Calculated properties

Task: estimate the MACE-MPA-0 (machine-learned potential) result for AlAu6Zr in P4/mmm.
Answer: bulk modulus 128 GPa